{"formula": "Sm3NS3", "sg": "Pnma", "xc": "r2SCAN", "frequency of the highest polar LO mode [1/cm]": 598}
{"formula": "orthorhombic calcium orthostannate (Ca2SnO4)", "sg": "Imma", "case": "at 600 K", "xc": "r2SCAN", "cubic anharmonic force as a percentage of the harmonic force at classical thermal displacements": 24, "percent of heat-carrying phonon scattering due to four-phonon processes": 6, "100 × κ_C/(κ_P + κ_C)": 9}
{"formula": "trigonal SrCa2P2", "sg": "P-3m1", "xc": "r2SCAN+rVV10", "cell volume per atom [Å³ per atom]": 28.3}
{"formula": "tetragonal La2IrIn8", "sg": "P4/mmm", "xc": "r2SCAN", "centroid of the La-projected phonon DOS [1/cm]": 116, "centroid of the Ir-projected phonon DOS [1/cm]": 104, "centroid of the In-projected phonon DOS [1/cm]": 98}
{"formula": "trigonal CaCu2S2", "sg": "P-3m1", "case": "conduction-band electrons", "xc": "r2SCAN + SOC", "Seebeck coefficient at 900 K and a carrier concentration of 1e+18 cm⁻³ [μV/K]": -482, "Seebeck coefficient at 900 K and a carrier concentration of 1e+19 cm⁻³ [μV/K]": -292, "Seebeck coefficient at 900 K and a carrier concentration of 1e+20 cm⁻³ [μV/K]": -166, "Seebeck coefficient at 900 K and a carrier concentration of 1e+21 cm⁻³ [μV/K]": -146}
{"formula": "orthorhombic CuMnCrS4", "sg": "Imma", "xc": "r2SCAN", "calculated E_g [eV]": 0.00}
{"formula": "beta-Ca3Al2N4", "case": "conduction-band electrons", "xc": "HSE06 + SOC", "highest power factor normalised by the relaxation time at 300 K [×10¹⁰ W/(m K² s)]": 5.2, "highest power factor normalised by the relaxation time at 600 K [×10¹⁰ W/(m K² s)]": 14, "highest power factor normalised by the relaxation time at 900 K [×10¹⁰ W/(m K² s)]": 25}
{"formula": "triclinic Na2HPO4·H2O", "sg": "P-1", "xc": "r2SCAN", "centroid of the Na-projected phonon DOS [1/cm]": 187, "centroid of the H-projected phonon DOS [1/cm]": 1688, "centroid of the P-projected phonon DOS [1/cm]": 628, "centroid of the O-projected phonon DOS [1/cm]": 464}
{"formula": "BaSrMgTeO6", "sg": "F-43m", "case": "electrons", "xc": "HSE06 + SOC", "Seebeck coefficient at 900 K and a carrier concentration of 1e+18 cm⁻³ [μV/K]": -510, "Seebeck coefficient at 900 K and a carrier concentration of 1e+19 cm⁻³ [μV/K]": -314, "Seebeck coefficient at 900 K and a carrier concentration of 1e+20 cm⁻³ [μV/K]": -137}
{"formula": "Ba4MgSi2N6", "sg": "Fddd", "xc": "r2SCAN", "cell volume per atom [Å³ per atom]": 17.6}
{"formula": "GaAlP2", "sg": "P-4m2", "case": "electrons", "xc": "HSE06 + SOC", "Seebeck coefficient at 900 K and a carrier concentration of 1e+18 cm⁻³ [μV/K]": -659, "Seebeck coefficient at 900 K and a carrier concentration of 1e+19 cm⁻³ [μV/K]": -461, "Seebeck coefficient at 900 K and a carrier concentration of 1e+20 cm⁻³ [μV/K]": -269, "Seebeck coefficient at 900 K and a carrier concentration of 1e+21 cm⁻³ [μV/K]": -114}
{"formula": "Cu2AuAsSe4", "sg": "I-42m", "xc": "r2SCAN + SOC", "remark": "The undoped crystal's own electrons and holes change the coefficient by 10 μV/K or more up to 10²¹ per cm³ at 300 K, up to 10²¹ at 600 K and up to 10²¹ at 900 K, and the second set's often at heavier doping and lower temperature too. Those values hang on the overlap, and on giving electrons and holes the same relaxation time. r2SCAN can close a real gap", "S (undoped, τ ∝ 1/DOS, 300 K) [μV/K]": -2, "S (undoped, τ ∝ 1/DOS, 600 K) [μV/K]": 0, "S (undoped, τ ∝ 1/DOS, 900 K) [μV/K]": 5}